DFT results

inverse spinel Mg2SnO4 (Imma) by DD-r2SCANH with spin-orbit coupling -> lowest direct band-to-band transition energy minus band gap in DD-r2SCANH 0.00 eV
ordered BeTe<sub>0.5</sub>Se<sub>0.5</sub> (I-42d, tetragonal) by DD-r2SCANH with spin-orbit coupling -> lowest direct band-to-band transition energy minus band gap in DD-r2SCANH 0.00 eV
Ruddlesden-Popper Ba2SnO4 (I4/mmm) by DD-r2SCANH with spin-orbit coupling -> lowest direct band-to-band transition energy minus band gap in DD-r2SCANH 0.32 eV